Simulation summary

Ni_{Si} in beta-silicon carbide (polytype: 3C, defect charge: -1, total spin: 3/2, approx. defect point group: Td) was studied in DD-PBE0 on HSE06 geometries, where its net spin on all the C atoms equals 1.18 electrons, its net spin on all the Ni atoms equals 1.60 electrons and its net spin on all the Si atoms equals 0.23 electrons.